Calculated properties

Within r2SCAN, Ba-doped polar orthorhombic Hf0.75Zr0.25O2 (Pca2₁) with Ba on 3.12% of cation sites and charge-compensating vacancies on 1.56% of O sites (stress-free, one quasi-random Hf23Zr8BaO63 cell) (remark: not checked against measurements) is found to have a Hill bulk modulus of 201 GPa and a Hill shear modulus of 107 GPa. charge-compensated Li-doped tetragonal ZrO2 (P42/nmc) with Li on 6.25% of cation sites and vacancies on 4.69% of O sites (stress-free, one quasi-random Zr30Li2O61 cell) was studied in r²SCAN+rVV10 (remark: not checked against measurements), where its Hill bulk modulus equals 128 GPa and its Hill shear modulus equals 43 GPa. m-phase HfO2 (P21/c) containing scandium at 3.12% and tantalum at 3.12% of all cations (stress-free, one quasi-random Hf30ScTaO64 cell) was studied in r²SCAN+rVV10 (remark: not checked against measurements), where its Hill bulk modulus equals 191 GPa and its Hill shear modulus equals 104 GPa. polar orthorhombic Hf0.5Zr0.5O2 (space group Pca2_1) with 12.5% of the cations replaced by Sc and 12.5% by Nb (stress-free, one quasi-random Hf12Zr12Sc4Nb4O64 cell) was studied in r2SCAN (remark: not checked against measurements), where its Hill bulk modulus equals 191 GPa and its Hill shear modulus equals 106 GPa. polar orthorhombic (Pca21) HfO2 with In on 6.25% of the cation sites and compensating vacancies on 1.56% of the O sites (stress-free, one quasi-random Hf30In2O63 cell) was studied in PBEsol (remark: not checked against measurements), where its Hill bulk modulus equals 216 GPa and its Hill shear modulus equals 105 GPa. Within LDA, ZrO2 (polar orthorhombic, Pca2_1) co-doped with Al on 6.25% and Ga on 6.25% of cation sites, with charge-compensating vacancies on 3.12% of the O sublattice (stress-free, one quasi-random Zr28Al2Ga2O62 cell) (remark: not checked against measurements; the polar phase is strongly distorted) is found to have a Hill bulk modulus of 196 GPa and a Hill shear modulus of 70 GPa. Within r2SCAN, B-doped polar orthorhombic Hf0.5Zr0.5O2 (Pca2₁) with B on 6.25% of cation sites and charge-compensating vacancies on 1.56% of O sites (stress-free, one quasi-random Hf15Zr15B2O63 cell) (remark: not checked against measurements; uncertain, as one strain is very soft) is found to have a Hill bulk modulus of 191 GPa and a Hill shear modulus of 86 GPa. polar o-HfO2 (Pca2_1) with a cation sublattice that is 12.5% Mo and 6.25% vacant, the vacancies compensating the Mo (stress-free, one quasi-random Hf26Mo4O64 cell) was studied in HSE06 (remark: not checked against measurements; uncertain, as one strain is very soft), where its Hill bulk modulus equals 144 GPa and its Hill shear modulus equals 70 GPa. Within r²SCAN+rVV10, Hf0.5Zr0.5O2 (polar orthorhombic, Pca2_1) co-doped with Y on 12.5% and Ge on 6.25% of cation sites, with charge-compensating vacancies on 3.12% of the O sublattice (stress-free, one quasi-random Hf13Zr13Y4Ge2O62 cell) (remark: not checked against measurements) is found to have a Hill bulk modulus of 193 GPa and a Hill shear modulus of 88 GPa. Er-doped polar orthorhombic ZrO2 (Pca2₁) with Er on 18.8% of cation sites and charge-compensating vacancies on 4.69% of O sites (stress-free, one quasi-random Zr26Er6O61 cell) was studied in r²SCAN+rVV10 (remark: not checked against measurements; the polar phase is strongly distorted; a more distorted form of the stress-free polar phase is lower), where its Hill bulk modulus equals 196 GPa and its Hill shear modulus equals 81 GPa. ZrO2 (polar orthorhombic, Pca2_1) co-doped with La on 6.25% and Ce on 3.12% of cation sites, with charge-compensating vacancies on 1.56% of the O sublattice (stress-free, one quasi-random Zr29La2CeO63 cell) was studied in r²SCAN+rVV10 (remark: not checked against measurements), where its Hill bulk modulus equals 198 GPa and its Hill shear modulus equals 94 GPa. P21/c monoclinic ZrO2 with 6.25% Y and 6.25% Sc cation-site substitution and 3.12% compensating O-site vacancies (stress-free, one quasi-random Zr28Y2Sc2O62 cell) was studied in r²SCAN+rVV10 (remark: not checked against measurements), where its Hill bulk modulus equals 191 GPa and its Hill shear modulus equals 86 GPa. monoclinic (P21/c) ZrO2 with Gd on 12.5% of the cation sites, Ti on 6.25% of the cation sites and compensating vacancies on 3.12% of the O sites (stress-free, one quasi-random Zr26Gd4Ti2O62 cell) was studied in r²SCAN+rVV10 (remark: not checked against measurements), where its Hill bulk modulus equals 143 GPa and its Hill shear modulus equals 81 GPa. Y-doped polar orthorhombic HfO2 (Pca2₁) with Y on 6.25% of cation sites and charge-compensating vacancies on 1.56% of O sites (stress-free, one quasi-random Hf30Y2O63 cell) was studied in r²SCAN+rVV10 (remark: not checked against measurements), where its Hill bulk modulus equals 220 GPa and its Hill shear modulus equals 111 GPa. Within LDA, polar orthorhombic ZrO2 (space group Pca2_1) with 6.25% of the cations replaced by Sc and 3.12% by Mo (stress-free, one quasi-random Zr29Sc2MoO64 cell) (remark: not checked against measurements) is found to have a Hill bulk modulus of 214 GPa and a Hill shear modulus of 107 GPa. Within HSE06, polar orthorhombic HfO2 (space group Pca2_1) with 6.25% of the cations replaced by Mg and 12.5% by Ta (stress-free, one quasi-random Hf26Ta4Mg2O64 cell) (remark: not checked against measurements) is found to have a Hill bulk modulus of 195 GPa and a Hill shear modulus of 109 GPa.